{"formula": "a free-standing (112) film of 8 cation layers cut from tetragonal (P42/nmc) ZrO2", "case": "indexed on a 3.6 × 3.6 × 5.2 Å cell, with 1 H2O taken up on each face per 37 Å² cell", "xc": "one-shot HSE06 on r2SCAN+rVV10 orbitals and geometries", "remark": "not checked against measurements; it may have no barrier to the lower form; only metastable", "energy above the monoclinic bulk (space group P21/c), with H2O referenced to the free molecule at 0 K [meV per cation]": 266.8}
{"formula": "substrate-free HfO2 film 6 cation layers thick, cut parallel to the (001) plane of the antipolar Pbca crystal", "case": "indexed on a 10.0 × 5.2 × 5.0 Å cell, with 5 H2O taken up on each face per 52 Å² cell", "xc": "one-shot HSE06 on r2SCAN+rVV10 orbitals and geometries", "remark": "not checked against measurements", "energy above the monoclinic bulk (space group P21/c), with H2O referenced to the free molecule at 0 K [meV per cation]": 17.1, "ΔE_bulk of the parent phase relative to the m-phase (P21/c) [meV per cation]": 56.9}
{"formula": "freestanding Hf0.5Zr0.5O2 membrane with (-111) faces and 8 cation layers, derived from the monoclinic P21/c polymorph", "case": "Hf and Zr in alternate planes, with 4 H2O taken up on each face per 44 Å² cell", "xc": "PBEsol on r2SCAN+rVV10 geometries", "remark": "not checked against measurements", "energy above the monoclinic bulk (space group P21/c), with H2O referenced to the free molecule at 0 K [meV per cation]": -88.4}